DFT results

Cu at the Σ5 (310)[001] symmetric tilt grain boundary in fcc Ir, most stable site, one solute atom per 0.94 nm²
functional: r2SCAN
nearest Ir neighbor distance of the Cu solute: 2.74 Å
Bader charge of solute Cu: 0.40 e
Voronoi volume of the Cu solute: 16.8 Å³